Calculated properties

| crystal | system | functional | remark | Bader charge of Au (at rest) [e] | Bader volume of Au (at rest) [Å³] | magnetic moment of Au (at rest) [μB] | distance from Au to its nearest atom (at rest) [Å] |
|---|---|---|---|---|---|---|---|
| added Au atom in a-Ru37Ta37N26 | relaxed from the largest voids, site-averaged | r2SCAN | a learned potential made the glass | -0.92 | 20.2 | 0.0 | 2.50 |